1. monoclinic HfSn3O8 [P2, no. 3], at 3 GPa: PET-OMat-S (machine-learned potential) average volume per atom 12 Å³ per atom
2. orthorhombic IrRh2Fe3Co2 [Fmmm, no. 69]: PBEsol+DMFT max. long-lived d moment (PM state) 2.107 μB, highest instantaneous on-site magnetic moment of the d electrons 2.546 μB
3. cubic NbNi3Te4 [P-43m, no. 215]: PBEsol+DMFT max. long-lived d moment (PM state) 0.191 μB, highest instantaneous on-site magnetic moment of the d electrons 1.745 μB, effective mass enhancement 1.461
4. tetragonal Sc5SiS4 [I4/m, no. 87]: rMS-RPBEl density of states within about 0.2 eV of the Fermi energy 0.393 states/eV per atom
5. monoclinic BaCaGeS4 [P2_1/m, no. 11]: PBEsol average volume per atom 25 Å³ per atom
6. monoclinic Sr2Mg2ZnIn3Si4 [Cm, no. 8]: PET-OMat-S (machine-learned potential) G_Hill 18.06 GPa, Young's modulus E in the Hill approximation 47.92 GPa, Poisson's ratio ν_H in the Hill approximation 0.327, speed of sound (longitudinal, polycrystalline) 3.944 km/s, shear sound speed (polycrystalline) 2.002 km/s, Debye characteristic temperature from elastic data 235.2 K
7. Bi2YInO6 [Pc], +2.4% biaxial strain in the (001) plane: r2SCAN longest In bond length in the first coordination shell 2.273 Å, lattice strain Δd/d_0 of the (001) planes -2.641 %
8. hexagonal ScTi3Bi2P2 [P-6m2, no. 187], P3m1 order with 28% unlike pairs: r²SCAN+SOC average volume per atom 20 Å³ per atom
9. orthorhombic Mg4La2PtLi [Amm2, no. 38]: PET-OMAD-S (machine-learned potential) (remark: without LO-TO splitting) highest-frequency Γ mode without LO–TO splitting 338 cm⁻¹
10. monoclinic Ga2As2Se3Te3 [P2/m, no. 10]: rVV10 density of states within about 0.2 eV of the Fermi energy 0.356 states/eV per atom, G_Hill 16.46 GPa, Young's modulus E in the Hill approximation 43.27 GPa, Poisson's ratio ν_H in the Hill approximation 0.314, speed of sound (longitudinal, polycrystalline) 3.251 km/s, shear sound speed (polycrystalline) 1.692 km/s
11. chalcopyrite copper aluminum diselenide [I-42d, no. 122], +1.5% biaxial strain in the (100) plane: optB86b-vdW+U electron effective mass m* 0.13 m_0
12. Ag2CdSnSe3Te [Cm]: N12 average volume per atom 29 Å³ per atom
13. CaSc2O4 [Pnma], +3.6% shear strain between [100] and [010]: PBEsol energy relative to the unstrained structure 3.523 meV/atom, shear stress component 2.708 GPa
14. SnC9Si2 [P-4m2], +3.6% uniaxial strain along [110], other dimensions held: HSE06 calculated smallest valence-to-conduction band gap at the same k-point 0.904 eV
15. TaCoRuAl5 [Pmm2]: PBEsol average volume per atom 14 Å³ per atom
16. tetragonal ordered Al0.8Ga0.2As [I-4, no. 82]: r2SCAN average volume per atom 23 Å³ per atom
17. orthorhombic Li3ClI2 [Imm2, no. 44]: PBEsol+D3(BJ) shear sound speed (polycrystalline) 1.082 km/s, Debye characteristic temperature from elastic data 122.2 K
18. triclinic C10H14O4Pt [P-1, no. 2], -1.6% biaxial strain in the (001) plane: r²SCAN+rVV10 energy relative to the unstrained structure 0.459 meV/atom, mean in-plane stress (negative in compression) -0.569 GPa
19. LaNiGa3 [I4mm]: MS-B86bl density of states within about 0.2 eV of the Fermi energy 0.487 states/eV per atom
20. Al2Te2S3 [C2/m], on the lattice of Ga2Te2S3: HSE06+D3 avg. NN distance r_NN 2.431 Å, ⟨d⟩ from the Al site to its 4 NNs 2.370 Å
21. rhombohedral Zn2Pb3S3Se2 [R-3m, no. 166]: AM05 calculated band gap E_g 0.2 eV
22. Ba2TlNbO6 [R-3], +1.6% uniaxial strain along [0001], other dimensions held: mBJ calculated band gap E_g 3.1 eV
23. orthorhombic NbWNi2Rh2 [Imm2, no. 44]: SevenNet-l3i5 (machine-learned potential) (remark: without LO-TO splitting) highest-frequency Γ mode without LO–TO splitting 387 cm⁻¹
24. MnCo4Ga3 [Pmmm], +1.6% biaxial strain in the (100) plane: PBEsol density of states within about 0.2 eV of the Fermi energy 0.540 states/eV per atom, spin polarisation of the electronic states near the Fermi level 45.40 %, maximum site-projected spin moment 2.815 μB, mean in-plane stress (negative in compression) 3.192 GPa
25. hexagonal Mg4Pt2GaSn [P-6m2, no. 187], +1% uniaxial strain along [1-100]: r2SCAN average volume per atom 19 Å³ per atom
26. tetragonal Mn2PdAuSb2 [P-4m2, no. 115]: MACE-MPA-0 (machine-learned potential) G_Hill 16.23 GPa, Young's modulus E in the Hill approximation 45.63 GPa, elastic stiffness coefficient c11 105.1 GPa, elastic stiffness coefficient c12 61.20 GPa, elastic stiffness coefficient c13 74.52 GPa, elastic stiffness coefficient c33 96.58 GPa
27. rock-salt lead telluride, +2.4% shear strain between [110] and [001]: HISS calculated smallest valence-to-conduction band gap at the same k-point 1.252 eV, energy relative to the unstrained structure 1.049 meV/atom, shear stress component 0.410 GPa; vs lab value: unstrained PbTe (rocksalt, Fm-3m): smallest direct gap = 0.32 eV (300 K, direct)
28. monoclinic Cs2CaMn2Te4 [C2/m, no. 12], +1.6% biaxial strain in the (010) plane: PBEsol+DMFT calculated band gap E_g 2.5 eV
29. LaCuSb2O7Cl [P4/mmm]: PBEsol average volume per atom 15 Å³ per atom
30. h-BN [P63/mmc], +1% uniaxial strain along [1-100]: r²SCAN+rVV10 mean transverse normal strain -0.070 %
31. rhombohedral Cd4SnTe5 [R-3m, no. 166]: PBEsol average volume per atom 28 Å³ per atom
32. orthorhombic FeMnNi3 [Cmcm, no. 63]: MACE-MPA-0 (machine-learned potential) (remark: doubtful: it relaxed to a cell whose proportions differ from the given one's by over 8%) average volume per atom 12 Å³ per atom